Q: What does HSE06 give for interstitial H near the interface of non-crystalline SiO<sub>2</sub> on β-Ga<sub>2</sub>O<sub>3</sub>(-201) (5.2 Å into the β-Ga2O3 from interface 1, bonded to 1 O at charge +1, bonded to 1 Ga at charge -1) (remark: one site in one model; its depth differs with its charge; this method missed its lab check)?
A: The defect transition energy (+1/-1) measured upward from the top of the β-Ga<sub>2</sub>O<sub>3</sub> valence band is 4.05 eV, the transition level below conduction band of β-Ga2O3 (+1/-1) is 0.15 eV, the defect level (+1/-1) above E<sub>V</sub> of a-SiO<sub>2</sub> is 4.87 eV and the depth of the (+1/-1) defect level below the conduction band edge of amorphous SiO<sub>2</sub> is 2.60 eV.